{"formula": "Si(001)-2×1 with all other surface sites capped by H", "case": "band of the bend of GeH bonded to Ge and two Si (2 modes per cell) at the reacting site after the step SiH3CH3(g) → SiH2CH3* + H* (at the two atoms of one dimer (bare Ge and bare Ge)), 2.4 nm² cell", "xc": "DFT (PBEsol)", "remark": "the product may have lower forms", "intensity-weighted harmonic frequency ΣI_iω_i/ΣI_i [1/cm]": 541}